Computed values

crystal	system	functional	remark	result
bare Cu(100)	reaction HfCp(NMe2)3 → Hf(NMe2)3* + C5H5* (HfCp(NMe2)3 = (cyclopentadienyl)tris(dimethylamido)hafnium), 1.01 nm² cell	r2SCAN+rVV10	-	atoms-in-molecules (AIM) charge of the reacting Hf atom at the transition state 2.31 e
clean Mo(110) surface	H2 adsorbed on a full inhibitor layer of trimethoxy(phenyl)silane (bound by SiPh(OMe)3 → SiC9H13O3* + ½ H2; 1.3 per nm²), lateral cell area: 1.54 nm²	optB88-vdW//r2SCAN+rVV10	r2SCAN+rVV10 missed its lab check on layers' densities and losses	adsorption energy for molecular (undissociated) adsorption, negative if favourable -0.23 eV